Relaxed structures from a DFT study of Si substituting for Ti at the coincidence interface of C54 TiSi2(001) with N-terminated TiN(111)

They can include metastable forms and reference structures, such as a clean host or a free molecule. Learned potentials proposed many of the starting structures, and made any amorphous part.

A periodic cell (N76Si81Ti96), relaxed in r2SCAN with the first 59 atoms held:
253
Lattice="11.873 4.1324 0 2.3153 12.3972 0 0.3063 0.0938 21.0042" pbc="T T T"
Ti 1.578 0.713 17.341
Ti 7.681 5.336 17.333
Ti 9.275 7.725 17.336
Ti 6.421 7.929 17.324
Ti 3.5 8.15 17.324
Ti 5.175 10.5 17.3
Ti 6.746 12.921 17.267
Ti 6.043 2.951 17.36
Ti 3.167 3.127 17.389
Ti 10.599 5.1 17.385
Ti 4.798 5.538 17.368
Ti 1.856 5.755 17.435
Ti 12.162 7.48 17.368
Ti 10.864 10.109 17.398
Ti 7.993 10.312 17.367
Ti 2.295 10.737 17.427
Ti 12.488 12.507 17.434
Ti 9.603 12.75 17.401
Ti 11.27 15.127 17.386
N 4.554 2.164 18.408
N 10.671 6.753 18.432
N 7.794 7.007 18.414
N 2.052 7.411 18.446
N 1.678 2.338 18.463
N 6.182 4.607 18.523
N 6.521 9.55 18.486
N 5.36 12.186 18.52
N 9.073 4.479 18.644
N 9.327 9.389 18.632
N 3.772 9.729 18.599
N 10.901 11.841 18.568
N 8.017 12.063 18.587
N 9.78 14.42 18.577
N 14.333 16.489 18.624
N 12.162 9.112 18.674
N 12.675 14.261 18.685
N 3.288 4.793 19.037
N 4.884 7.175 19.005
Ti 4.228 11.303 19.947
Si 6.691 12.444 19.869
Si 4.202 8.616 19.964
Ti 9.151 11.1 19.983
Si 9.044 5.598 20.117
Ti 6.818 7.095 20.14
Ti 11.35 15.359 20.13
Si 1.913 1.937 20.195
Ti 4.386 2.995 20.168
Si 6.701 4.378 20.225
Si 4.327 5.831 20.167
Ti 11.506 7.205 20.189
Si 9.211 8.439 20.199
Si 6.61 9.917 20.213
Si 9.079 14.273 20.209
Si 11.72 4.642 20.271
Ti 1.909 7.104 20.342
Si 11.635 9.757 20.302
Si 11.436 12.152 20.262
Si 13.279 13.705 20.264
Si 2.072 4.324 20.4
Ti 2.791 9.045 1.2
Ti 7.587 9.045 1.249
Si 7.559 11.795 1.205
Ti 5.242 13.239 1.179
Ti 9.98 4.934 1.287
Ti 5.229 4.975 1.312
Si 5.19 7.695 1.301
Si 9.977 10.418 1.346
Si 5.207 10.554 1.266
Si 2.757 11.763 1.273
Ti 9.937 13.185 1.275
Si 12.344 14.663 1.335
Si 5.276 2.245 1.393
Si 0.558 2.253 1.421
Si 7.555 3.537 1.367
Si 2.884 3.575 1.401
Si 2.927 6.309 1.364
Si 7.686 6.346 1.367
Si 9.944 7.638 1.389
Ti 12.394 9.068 1.469
Si 12.279 11.741 1.506
Ti 0.508 0.781 3.45
Si 2.819 7.677 3.443
Ti 5.239 9.093 3.397
Si 2.89 10.461 3.41
Si 7.662 10.473 3.353
Si 5.157 11.838 3.36
Ti 7.592 13.177 3.424
Si 2.906 2.189 3.452
Si 5.197 3.541 3.512
Si 9.926 3.545 3.483
Ti 2.859 4.949 3.528
Ti 7.612 4.936 3.508
Si 10.031 6.329 3.485
Si 5.295 6.377 3.478
Si 7.615 7.661 3.467
Ti 10.021 9.05 3.502
Si 9.965 11.776 3.496
Ti 12.324 13.232 3.485
Si 9.969 14.608 3.493
Si 12.336 7.643 3.574
Si 12.41 10.485 3.586
Si 6.466 8.403 5.539
Si 1.829 8.583 5.517
Si 4.037 9.773 5.53
Si 8.78 9.796 5.541
Ti 6.428 11.152 5.463
Si 4.079 12.52 5.548
Si 6.288 13.716 5.507
Si 8.836 4.25 5.636
Si 4.11 4.426 5.637
Si 11.136 5.47 5.561
Si 6.382 5.575 5.646
Si 8.814 12.557 5.612
Si 11.121 13.865 5.646
Ti 13.533 15.259 5.613
Ti 1.704 2.815 5.691
Ti 6.395 2.872 5.722
Si 1.588 5.465 5.67
Ti 8.835 6.976 5.686
Ti 4.045 7.079 5.665
Si 11.22 8.466 5.671
Ti 11.193 11.081 5.752
Si 4.164 2.782 7.416
Si 11.06 6.838 7.52
Si 1.67 7.249 7.461
Si 8.409 8.548 7.608
Si 6.338 9.818 7.556
Si 11.262 4.167 7.733
Ti 6.371 7.006 7.733
Ti 8.733 11.072 7.725
Ti 4.024 11.176 7.654
Si 3.734 5.901 7.843
Si 6.399 12.255 7.8
Si 10.969 12.624 7.779
Ti 11.152 15.261 7.79
Si 1.719 4.057 7.893
Si 8.666 5.486 7.863
Si 4.329 8.577 7.882
Si 8.718 13.854 7.873
Si 13.452 13.994 7.857
Si 2.075 1.397 8.029
Si 6.542 4.318 7.967
Si 11.447 10.235 8.322
Si 9.634 9.27 9.509
Si 8.133 7.026 9.562
Si 3.248 9.744 9.575
Ti 1.879 5.8 9.828
Si 7.408 10.848 9.831
Ti 3.161 3.071 9.934
Ti 10.475 5.135 9.942
Ti 12.09 7.599 9.945
Si 5.774 8.186 9.861
Si 3.894 12.262 9.937
Ti 12.541 12.542 9.899
Ti 4.967 5.519 10.019
Ti 9.629 12.643 9.978
Si 6.049 2.933 10.089
Si 11.321 15.172 10.252
N 6.546 9.551 10.78
N 12.018 4.203 11.012
N 3.342 4.83 11.016
N 9.753 14.495 11.023
N 4.665 2.253 11.068
N 1.678 2.498 11.125
N 10.701 6.749 11.122
N 4.994 7.227 11.118
N 1.989 7.428 11.087
N 12.322 9.158 11.14
N 8.081 11.92 11.097
N 9.109 4.304 11.198
N 6.204 4.489 11.168
N 9.399 9.379 11.227
N 10.995 11.843 11.158
N 5.143 12.209 11.171
N 12.506 14.202 11.19
N 7.836 6.972 11.251
N 3.596 9.797 11.27
Ti 3.071 1.501 12.28
Ti 12.151 5.867 12.337
Ti 9.263 6.038 12.344
Ti 3.354 6.512 12.261
Ti 10.826 8.417 12.334
Ti 2.083 9.049 12.341
Ti 12.323 10.827 12.3
Ti 6.562 11.316 12.328
Ti 7.55 3.709 12.449
Ti 4.652 3.917 12.427
Ti 1.872 4.148 12.353
Ti 6.34 6.222 12.399
Ti 7.925 8.655 12.362
Ti 4.975 8.858 12.395
Ti 9.534 11.045 12.36
Ti 3.711 11.472 12.433
Ti 8.187 13.636 12.366
Ti 12.827 15.81 12.441
Ti 11.088 13.435 12.475
N 1.572 0.767 13.624
N 6.055 2.929 13.625
N 3.168 3.149 13.623
N 10.604 5.106 13.612
N 7.712 5.32 13.641
N 4.78 5.56 13.614
N 1.901 5.786 13.615
N 12.195 7.519 13.609
N 9.299 7.713 13.605
N 6.403 7.926 13.594
N 3.501 8.139 13.599
N 10.895 10.099 13.633
N 8 10.317 13.577
N 5.128 10.527 13.601
N 12.488 12.486 13.634
N 9.602 12.713 13.633
N 6.728 12.938 13.593
N 2.254 10.72 13.658
N 11.271 15.113 13.663
Ti 4.555 2.226 14.842
Ti 7.764 6.971 14.833
Ti 4.909 7.19 14.839
Ti 6.51 9.584 14.85
Ti 8.139 11.961 14.826
Ti 5.246 12.197 14.82
Ti 1.675 2.439 14.868
Ti 11.926 4.157 14.913
Ti 9.071 4.37 14.877
Ti 6.169 4.588 14.918
Ti 3.299 4.829 14.894
Ti 10.669 6.76 14.874
Ti 2.022 7.405 14.909
Ti 12.286 9.165 14.885
Ti 9.396 9.388 14.859
Ti 3.627 9.826 14.868
Ti 11.006 11.777 14.919
Ti 12.644 14.164 14.898
Ti 9.761 14.386 14.886
N 6.638 11.249 16.049
N 3.058 1.491 16.076
N 7.57 3.648 16.125
N 4.661 3.879 16.128
N 1.795 4.102 16.135
N 12.068 5.822 16.112
N 9.184 6.045 16.119
N 6.269 6.251 16.114
N 3.395 6.471 16.144
N 10.785 8.456 16.107
N 7.889 8.649 16.076
N 5.018 8.843 16.074
N 2.129 9.077 16.15
N 9.496 11.056 16.146
N 3.77 11.464 16.121
N 8.255 13.669 16.079
N 12.389 10.831 16.161
N 11.126 13.45 16.155
N 12.771 15.821 16.154

A periodic cell (N76Si81Ti96), relaxed in r2SCAN with the first 59 atoms held:
253
Lattice="11.873 4.1324 0 2.3153 12.3972 0 0.3063 0.0938 21.0042" pbc="T T T"
Ti 1.578 0.713 17.341
Ti 7.681 5.336 17.333
Ti 9.275 7.725 17.336
Ti 6.421 7.929 17.324
Ti 3.5 8.15 17.324
Ti 5.175 10.5 17.3
Ti 6.746 12.921 17.267
Ti 6.043 2.951 17.36
Ti 3.167 3.127 17.389
Ti 10.599 5.1 17.385
Ti 4.798 5.538 17.368
Ti 1.856 5.755 17.435
Ti 12.162 7.48 17.368
Ti 10.864 10.109 17.398
Ti 7.993 10.312 17.367
Ti 2.295 10.737 17.427
Ti 12.488 12.507 17.434
Ti 9.603 12.75 17.401
Ti 11.27 15.127 17.386
N 4.554 2.164 18.408
N 10.671 6.753 18.432
N 7.794 7.007 18.414
N 2.052 7.411 18.446
N 1.678 2.338 18.463
N 6.182 4.607 18.523
N 6.521 9.55 18.486
N 5.36 12.186 18.52
N 9.073 4.479 18.644
N 9.327 9.389 18.632
N 3.772 9.729 18.599
N 10.901 11.841 18.568
N 8.017 12.063 18.587
N 9.78 14.42 18.577
N 14.333 16.489 18.624
N 12.162 9.112 18.674
N 12.675 14.261 18.685
N 3.288 4.793 19.037
N 4.884 7.175 19.005
Ti 4.228 11.303 19.947
Si 6.691 12.444 19.869
Si 4.202 8.616 19.964
Ti 9.151 11.1 19.983
Si 9.044 5.598 20.117
Ti 6.818 7.095 20.14
Ti 11.35 15.359 20.13
Si 1.913 1.937 20.195
Ti 4.386 2.995 20.168
Si 6.701 4.378 20.225
Si 4.327 5.831 20.167
Ti 11.506 7.205 20.189
Si 9.211 8.439 20.199
Si 6.61 9.917 20.213
Si 9.079 14.273 20.209
Si 11.72 4.642 20.271
Ti 1.909 7.104 20.342
Si 11.635 9.757 20.302
Si 11.436 12.152 20.262
Si 13.279 13.705 20.264
Si 2.072 4.324 20.4
Ti 2.797 9.059 1.201
Si 7.563 11.817 1.226
Ti 5.247 13.248 1.176
Ti 9.982 4.947 1.284
Ti 5.233 4.988 1.306
Si 5.198 7.706 1.308
Ti 7.591 9.062 1.253
Si 9.979 10.433 1.344
Si 5.218 10.572 1.273
Si 2.768 11.777 1.276
Ti 9.946 13.196 1.266
Si 12.351 14.68 1.328
Si 5.281 2.243 1.402
Si 0.559 2.26 1.415
Si 7.555 3.545 1.368
Si 2.89 3.585 1.401
Si 2.932 6.324 1.363
Si 7.686 6.356 1.367
Si 9.946 7.648 1.388
Ti 12.399 9.084 1.458
Si 12.284 11.754 1.5
Si 2.919 2.199 3.449
Si 2.826 7.696 3.446
Ti 5.241 9.115 3.403
Si 2.903 10.477 3.411
Si 7.661 10.49 3.368
Si 5.175 11.861 3.373
Ti 0.517 0.799 3.453
Si 5.192 3.561 3.497
Si 9.931 3.566 3.478
Ti 7.607 4.95 3.511
Ti 2.861 4.967 3.519
Si 10.026 6.339 3.484
Si 5.276 6.39 3.48
Si 7.609 7.671 3.462
Si 12.324 7.67 3.543
Ti 10.008 9.067 3.494
Si 9.974 11.795 3.493
Ti 7.579 13.204 3.475
Ti 12.335 13.252 3.467
Si 9.976 14.611 3.483
Si 12.414 10.501 3.572
Si 6.481 8.43 5.528
Si 1.82 8.608 5.51
Si 4.041 9.804 5.541
Ti 6.459 11.209 5.492
Si 4.101 12.549 5.545
Si 3.985 1.514 5.633
Ti 1.655 2.844 5.629
Si 8.838 4.261 5.631
Si 1.586 5.488 5.64
Si 11.148 5.485 5.563
Si 6.338 5.582 5.638
Si 11.219 8.494 5.644
Si 8.8 9.808 5.56
Si 8.854 12.573 5.63
Si 11.129 13.875 5.633
Ti 13.542 15.284 5.597
Ti 6.4 2.889 5.686
Si 4.047 4.264 5.677
Ti 8.841 7.006 5.679
Ti 4.029 7.071 5.674
Ti 11.212 11.115 5.746
Si 1.804 7.25 7.448
Si 11.097 6.88 7.495
Si 8.437 8.555 7.642
Si 6.356 9.815 7.554
Si 11.29 4.183 7.737
Ti 6.362 7.054 7.71
Ti 4.064 11.232 7.682
Si 4.697 2.867 7.786
Si 8.757 5.537 7.84
Si 3.769 5.686 7.789
Ti 8.816 11.083 7.78
Si 6.478 12.264 7.842
Si 11.085 12.649 7.789
Si 13.48 14.05 7.848
Ti 11.151 15.291 7.802
Si 2.362 1.557 7.865
Si 1.712 4.008 7.874
Si 6.622 4.422 7.895
Si 4.295 8.592 7.851
Si 8.947 13.78 7.873
Si 11.552 10.268 8.291
Si 9.749 9.168 9.516
Si 8.078 6.993 9.556
Si 3.245 9.755 9.577
Ti 1.897 5.792 9.825
Si 7.211 10.909 9.783
Ti 12.084 7.605 9.942
Si 5.744 8.206 9.85
Si 3.895 12.298 9.94
Ti 12.602 12.555 9.866
Ti 6.133 2.89 10.041
Ti 3.182 3.073 9.953
Ti 10.472 5.103 9.955
Ti 4.987 5.543 9.994
Si 9.593 11.941 9.965
Si 11.282 15.116 10.283
N 6.514 9.565 10.784
N 12.021 4.195 11.026
N 3.348 4.833 11.014
N 4.589 2.202 11.106
N 1.675 2.471 11.125
N 10.702 6.725 11.119
N 4.994 7.236 11.121
N 1.987 7.419 11.076
N 12.328 9.153 11.134
N 10.912 11.843 11.111
N 8.144 11.891 11.06
N 9.11 4.282 11.193
N 6.226 4.562 11.164
N 7.843 6.974 11.248
N 9.405 9.368 11.221
N 5.157 12.202 11.168
N 12.524 14.181 11.194
N 9.834 14.41 11.191
N 3.599 9.796 11.274
Ti 3.085 1.498 12.294
Ti 1.871 4.135 12.349
Ti 12.145 5.858 12.345
Ti 9.257 6.028 12.346
Ti 3.349 6.508 12.265
Ti 10.822 8.402 12.329
Ti 2.079 9.034 12.335
Ti 12.336 10.792 12.299
Ti 6.556 11.293 12.347
Ti 8.207 13.66 12.338
Ti 7.543 3.709 12.429
Ti 4.667 3.908 12.395
Ti 6.331 6.214 12.395
Ti 7.926 8.649 12.35
Ti 4.977 8.864 12.399
Ti 9.525 10.998 12.445
Ti 3.717 11.468 12.431
Ti 12.828 15.794 12.444
Ti 11.064 13.432 12.471
N 1.571 0.761 13.63
N 6.057 2.925 13.616
N 3.174 3.149 13.622
N 10.603 5.096 13.612
N 7.712 5.326 13.648
N 4.78 5.554 13.611
N 1.902 5.776 13.608
N 12.2 7.511 13.608
N 9.298 7.706 13.604
N 6.404 7.925 13.596
N 3.502 8.131 13.6
N 10.904 10.086 13.64
N 7.99 10.307 13.584
N 5.13 10.524 13.607
N 12.489 12.469 13.628
N 9.606 12.704 13.644
N 6.742 12.933 13.59
N 2.256 10.712 13.658
N 11.273 15.108 13.669
Ti 4.554 2.22 14.844
Ti 7.766 6.977 14.843
Ti 4.911 7.184 14.846
Ti 6.522 9.587 14.849
Ti 8.141 11.961 14.832
Ti 5.247 12.192 14.821
Ti 1.674 2.432 14.874
Ti 11.924 4.151 14.917
Ti 9.074 4.369 14.875
Ti 6.174 4.583 14.917
Ti 3.3 4.826 14.885
Ti 10.673 6.755 14.872
Ti 2.024 7.399 14.907
Ti 12.279 9.165 14.87
Ti 9.398 9.382 14.861
Ti 3.634 9.82 14.859
Ti 11.018 11.77 14.932
Ti 12.649 14.151 14.903
Ti 9.762 14.379 14.885
N 3.058 1.488 16.078
N 7.571 3.645 16.124
N 4.66 3.879 16.125
N 1.795 4.1 16.131
N 12.068 5.819 16.112
N 9.185 6.042 16.117
N 6.27 6.249 16.113
N 3.397 6.467 16.145
N 10.787 8.452 16.111
N 7.89 8.649 16.082
N 5.021 8.843 16.072
N 2.135 9.074 16.149
N 9.498 11.054 16.146
N 6.639 11.25 16.052
N 3.771 11.46 16.122
N 8.255 13.668 16.081
N 12.394 10.825 16.164
N 11.128 13.447 16.156
N 12.77 15.816 16.153

A periodic cell (N76Si81Ti96), relaxed in r2SCAN with the first 59 atoms held:
253
Lattice="11.873 4.1324 0 2.3153 12.3972 0 0.3063 0.0938 21.0042" pbc="T T T"
Ti 1.578 0.713 17.341
Ti 7.681 5.336 17.333
Ti 9.275 7.725 17.336
Ti 6.421 7.929 17.324
Ti 3.5 8.15 17.324
Ti 5.175 10.5 17.3
Ti 6.746 12.921 17.267
Ti 6.043 2.951 17.36
Ti 3.167 3.127 17.389
Ti 10.599 5.1 17.385
Ti 4.798 5.538 17.368
Ti 1.856 5.755 17.435
Ti 12.162 7.48 17.368
Ti 10.864 10.109 17.398
Ti 7.993 10.312 17.367
Ti 2.295 10.737 17.427
Ti 12.488 12.507 17.434
Ti 9.603 12.75 17.401
Ti 11.27 15.127 17.386
N 4.554 2.164 18.408
N 10.671 6.753 18.432
N 7.794 7.007 18.414
N 2.052 7.411 18.446
N 1.678 2.338 18.463
N 6.182 4.607 18.523
N 6.521 9.55 18.486
N 5.36 12.186 18.52
N 9.073 4.479 18.644
N 9.327 9.389 18.632
N 3.772 9.729 18.599
N 10.901 11.841 18.568
N 8.017 12.063 18.587
N 9.78 14.42 18.577
N 14.333 16.489 18.624
N 12.162 9.112 18.674
N 12.675 14.261 18.685
N 3.288 4.793 19.037
N 4.884 7.175 19.005
Ti 4.228 11.303 19.947
Si 6.691 12.444 19.869
Si 4.202 8.616 19.964
Ti 9.151 11.1 19.983
Si 9.044 5.598 20.117
Ti 6.818 7.095 20.14
Ti 11.35 15.359 20.13
Si 1.913 1.937 20.195
Ti 4.386 2.995 20.168
Si 6.701 4.378 20.225
Si 4.327 5.831 20.167
Ti 11.506 7.205 20.189
Si 9.211 8.439 20.199
Si 6.61 9.917 20.213
Si 9.079 14.273 20.209
Si 11.72 4.642 20.271
Ti 1.909 7.104 20.342
Si 11.635 9.757 20.302
Si 11.436 12.152 20.262
Si 13.279 13.705 20.264
Si 2.072 4.324 20.4
Ti 2.793 9.059 1.202
Ti 7.591 9.062 1.248
Si 7.555 11.816 1.22
Ti 5.242 13.245 1.177
Ti 9.979 4.936 1.287
Ti 5.226 4.986 1.307
Si 5.194 7.709 1.305
Si 9.976 10.439 1.336
Si 5.21 10.573 1.276
Si 2.753 11.767 1.283
Ti 9.939 13.197 1.275
Si 12.349 14.668 1.341
Si 5.277 2.238 1.402
Si 0.557 2.252 1.413
Si 7.549 3.541 1.371
Si 2.887 3.585 1.401
Si 2.93 6.33 1.366
Si 7.678 6.346 1.357
Si 9.949 7.635 1.378
Ti 12.398 9.087 1.458
Si 12.281 11.769 1.508
Si 2.891 2.186 3.447
Si 7.607 7.669 3.433
Ti 5.215 9.117 3.409
Si 2.904 10.478 3.432
Si 7.633 10.478 3.36
Si 5.138 11.856 3.38
Ti 0.514 0.787 3.466
Si 5.177 3.549 3.499
Si 9.93 3.561 3.493
Ti 7.601 4.949 3.508
Ti 2.849 4.968 3.517
Si 10.028 6.323 3.477
Si 5.265 6.395 3.473
Si 2.817 7.703 3.458
Si 12.307 7.667 3.527
Ti 9.995 9.064 3.464
Si 9.975 11.793 3.487
Ti 7.554 13.196 3.479
Ti 12.334 13.254 3.508
Si 9.963 14.62 3.495
Si 12.408 10.509 3.578
Si 6.482 8.398 5.492
Si 8.793 9.794 5.532
Ti 6.454 11.209 5.475
Si 3.965 1.541 5.613
Ti 1.621 2.83 5.606
Si 4.067 4.327 5.65
Si 8.828 4.253 5.63
Si 11.157 5.469 5.578
Si 6.337 5.593 5.628
Ti 8.829 6.997 5.629
Si 11.203 8.537 5.604
Si 1.867 8.636 5.557
Si 4.063 9.879 5.608
Si 4.062 12.429 5.632
Si 8.835 12.559 5.609
Ti 13.504 15.275 5.633
Ti 6.384 2.896 5.712
Si 1.582 5.493 5.656
Ti 4.047 7.101 5.681
Ti 11.194 11.129 5.737
Si 11.117 13.889 5.666
Si 11.054 6.954 7.424
Si 1.738 7.237 7.448
Si 6.465 9.749 7.491
Si 8.505 8.52 7.603
Si 2.555 1.821 7.711
Ti 6.408 7.053 7.699
Ti 8.781 11.056 7.722
Si 4.712 3.124 7.809
Si 1.643 4.079 7.838
Si 11.305 4.14 7.766
Si 8.813 5.545 7.789
Si 3.735 5.706 7.783
Si 4.397 8.613 7.828
Si 6.45 12.244 7.831
Si 11.031 12.642 7.784
Si 8.781 13.775 7.832
Ti 11.117 15.284 7.834
Si 6.692 4.471 7.913
Si 13.451 14.055 7.925
Si 11.457 10.305 8.326
Si 8.142 6.984 9.55
Si 9.685 9.265 9.519
Si 3.455 9.997 9.473
Si 4.892 11.865 9.542
Si 1 1.08 9.818
Ti 1.855 5.805 9.825
Ti 3.195 3.124 9.916
Ti 10.418 5.191 9.883
Ti 11.939 7.654 9.876
Si 5.836 8.173 9.863
Si 7.51 10.792 9.857
Ti 12.514 12.534 9.934
Ti 6.11 2.922 10.019
Ti 4.971 5.537 9.969
Ti 9.664 12.645 9.994
Si 11.328 15.164 10.28
N 6.58 9.534 10.789
N 1.648 2.357 11.041
N 3.325 4.836 11.009
N 4.573 2.212 11.095
N 11.952 4.251 11.128
N 4.999 7.242 11.108
N 1.991 7.427 11.08
N 8.113 11.897 11.117
N 9.097 4.293 11.229
N 6.212 4.574 11.167
N 10.651 6.776 11.154
N 7.84 6.978 11.241
N 12.323 9.152 11.16
N 9.397 9.387 11.237
N 3.591 9.785 11.205
N 11.025 11.827 11.173
N 5.263 12.14 11.234
N 12.547 14.201 11.191
N 9.841 14.394 11.153
Ti 3.358 6.499 12.249
Ti 3.112 1.47 12.301
Ti 1.846 4.098 12.318
Ti 10.82 8.42 12.344
Ti 2.103 9.054 12.327
Ti 12.346 10.809 12.316
Ti 8.213 13.657 12.321
Ti 7.521 3.678 12.416
Ti 4.652 3.901 12.388
Ti 12.083 5.847 12.429
Ti 9.228 6.032 12.361
Ti 6.33 6.214 12.388
Ti 7.935 8.639 12.373
Ti 4.979 8.862 12.387
Ti 9.562 11.034 12.382
Ti 6.638 11.281 12.411
Ti 3.728 11.475 12.354
Ti 12.834 15.828 12.428
Ti 11.095 13.434 12.488
N 1.578 0.753 13.618
N 6.05 2.924 13.62
N 3.169 3.143 13.61
N 10.587 5.103 13.633
N 7.699 5.311 13.641
N 4.779 5.55 13.602
N 1.915 5.759 13.589
N 12.199 7.52 13.614
N 9.3 7.707 13.617
N 6.403 7.924 13.593
N 3.508 8.13 13.585
N 10.908 10.095 13.648
N 8.026 10.302 13.604
N 5.13 10.525 13.593
N 2.266 10.725 13.631
N 12.508 12.479 13.64
N 9.614 12.711 13.642
N 6.748 12.928 13.606
N 11.276 15.113 13.672
Ti 4.556 2.218 14.837
Ti 4.911 7.188 14.835
Ti 8.147 11.966 14.839
Ti 5.234 12.181 14.83
Ti 1.682 2.436 14.876
Ti 11.938 4.147 14.904
Ti 9.082 4.375 14.878
Ti 6.173 4.589 14.915
Ti 3.304 4.823 14.879
Ti 10.677 6.765 14.88
Ti 7.766 6.977 14.85
Ti 2.033 7.403 14.905
Ti 12.293 9.157 14.879
Ti 9.398 9.389 14.86
Ti 6.511 9.579 14.858
Ti 3.635 9.819 14.854
Ti 11.026 11.771 14.936
Ti 12.658 14.152 14.911
Ti 9.767 14.382 14.896
N 3.059 1.485 16.076
N 7.574 3.65 16.123
N 4.664 3.876 16.123
N 1.8 4.098 16.135
N 12.071 5.817 16.113
N 9.185 6.043 16.121
N 6.268 6.25 16.113
N 3.4 6.463 16.142
N 10.789 8.457 16.115
N 7.893 8.65 16.084
N 5.02 8.841 16.073
N 2.138 9.072 16.148
N 9.502 11.055 16.148
N 6.641 11.248 16.051
N 3.768 11.456 16.126
N 8.256 13.669 16.084
N 12.401 10.825 16.164
N 11.132 13.45 16.157
N 12.775 15.817 16.154
